compound; case; theory; remark; result
one chlorine atom introduced into the amorphous W2C structure; in one cell, at the highest saddle of the easiest endless path, with nearby atoms W 2.28, W 2.35, W 2.35, W 2.40, C 2.41, C 2.48, W 2.88 Å away; r²SCAN; "a learned potential made the glass; no mode is imaginary here, as the unstable one also moves the host"; "ω_min of the three Cl vibrational modes in the frozen-host approximation 326 1/cm; Cl local vibrational mode (LVM) frequency (middle of three, fixed host) 382 1/cm; Cl vib. freq. (highest of 3, fixed host) 402 1/cm"
atomic Cl on the TiN(100) surface; lowest-energy site at a coverage of 1.4 Cl/nm²; rev-vdW-DF2; -; "Cl vib. freq. (fixed host, min. of 3 modes) 83 1/cm; median of the three chlorine vibration frequencies in the rigid-lattice approximation 87 1/cm; frozen-host frequency of the hardest of the three vibrational modes of the chlorine atom 256 1/cm"
subsurface interstitial Cl under the Ni-terminated δ-Ni2Si(100) surface; axes b < a < c, 1.9 Cl atoms/nm², most stable site 2.15 to 4.3 Å deep; rev-vdW-DF2; "a whole plane shifted sideways, so it may depend on the slab's size; metastable, as a structure with a displaced host atom lies over 1 eV lower"; "Cl vib. freq. (fixed host, min. of 3 modes) 156 1/cm; median of the three chlorine vibration frequencies in the rigid-lattice approximation 271 1/cm; frozen-host frequency of the hardest of the three vibrational modes of the chlorine atom 327 1/cm"
one chlorine atom introduced into the amorphous Ir45Ta55 structure; in one cell, at the highest saddle of the easiest endless path, with nearby atoms Ta 2.35, Ir 2.38, Ta 2.38, Ta 2.39, Ir 2.50, Ta 2.91 Å away; r²SCAN; "a learned potential made the glass; no mode is imaginary here, as the unstable one also moves the host"; "ω_min of the three Cl vibrational modes in the frozen-host approximation 126 1/cm; Cl local vibrational mode (LVM) frequency (middle of three, fixed host) 312 1/cm; Cl vib. freq. (highest of 3, fixed host) 392 1/cm"